DFT results

rubidium hexafluorohafnate(01-11) slab (P-3m1), terminated by 2 F, with F beneath, from the bulk band edges / DFT-HSE06 / ionization energy 10.47 eV
Mo0.762W0.238Si2 (I4/mmm), chemically disordered alloy / DFT-r2SCAN / volume 13.4 Å³/atom
LiI·H2O (Pmma) / r2SCAN+rVV10 / exfoliation energy 31.9 meV/Å² / exfoliation energy 86 meV/atom / layer ionisation energy 5.80 eV / layer electron affinity 2.03 eV
wülfingite (zinc(II) hydroxide), neutral vacancy on the hydrogen sublattice, 4a site (0.03, 0.14, 0.84), H-rich conditions / DFT-r2SCAN / formation energy 2.95 eV
zircon-type ZrSiO4, nitrogen dopant on an oxygen site adjacent to a lanthanum dopant on a zirconium site / DFT-HSE06 / net spin moment (charge +1) 1 μB / net spin moment (charge -1) 1 μB / net spin moment (charge -2) 0 μB
Sm3Os(010) slab (Pnma), Sm-terminated, with SmOs beneath / DFT-r2SCAN / outer atoms move out from slab middle (Sm) -0.11 Å
SrBiO3(001) slab (P21/c), O-terminated, with 2 Sr beneath, from the bulk band edges / DFT-HSE06 / ionization energy 3.56 eV
C2H6O6P2Pu (P21/c), (100) surface, ending in H over 2 H / r2SCAN+rVV10 / cleavage energy 13.8 meV/Å² / tensile surface stress averaged over directions 0.0 N/m
ZnTe, Ar migration by the interstitial mechanism, zinc-blende, charge 0 / DFT-HSE06 (remark: this method missed its lab check) / migration barrier (in all three dimensions) 0.91 eV
C10H8CdN6S2 (Cmce), vacancy on the sulfur sublattice, in equilibrium with the host's decomposition products / r2SCAN+rVV10 with HSE06 band edges / formation energy with Fermi level in mid gap 1.13 eV
3C-silicon carbide, oxygen dopant on a carbon site, at the allowed chemical potentials that minimize its formation energy / r2SCAN with HSE06 band edges (remark: further charges may be stable) / formation energy with Fermi level at valence band top (charge +2) -0.68 eV / formation energy with Fermi level at valence band top (charge +1) 1.25 eV
Ag2CuTaTe4(001) slab (P-42m), terminated by half a plane of Cu, with 2 Te beneath, from the bulk band edges / DFT-HSE06 / electron affinity 3.04 eV
ordered Si0.5Ge0.5, migration of the carbon interstitial, ordered zinc-blende, q=0 / RPA+ on r2SCAN's orbitals / migration barrier (in all three dimensions) 0.77 eV
ZnGa2SiAs4 (I-42m), Cr on Zn's site / r2SCAN with HSE06 band edges / emission width at 300 K (hole capture at charge -1) 0.19 eV
PbZrO3 (Amm2), O vacancy, site 4e at 0.5 0.23 0.15 / DFT-HSE06 (remark: further charges may be stable; By its imaginary polar vibration the perfect crystal would distort at 0 K, and these numbers are for the undistorted form) / transition level above valence band (+2/0) 2.90 eV / transition level below conduction band (+2/0) 0.79 eV / transition level above valence band (0/-2) 3.51 eV / transition level below conduction band (0/-2) 0.18 eV
NiAs-type PtSb(0001) slab, Pt-terminated, with Sb beneath and, on the other side, Sb-terminated, with Pt beneath / DFT-r2SCAN / mean surface energy 0.68 J/m² / mean tensile surface stress averaged over directions 2.2 N/m